Calculated properties

Rh3Ge2Se2 [R-3m] by DFT-r2SCAN => lowest optical-branch frequency at the BZ center (negative for an imaginary mode) -83.01 cm^-1